DFT results

revTPSS predicts that orthorhombic PbSn3Te2Se2 (Cmmm) (remark: doubtful: the cell and its end members may not have kept one structure) has a mixing energy relative to PbSn3Te4 and PbSn3Se4 in the Cmmm structure of 40.19 meV/atom.